Computed values

r2SCAN+U run on BaNiO2 in Cmcm, (111) surface, ending in half a plane of Ba over O, from the bulk band edges finished: IP = 3.3 eV
r2SCAN+rVV10 run on InSb3S6 in P21/m, (100) surface, ending in Sb over S, from the bulk band edges finished: IP = 5.1 eV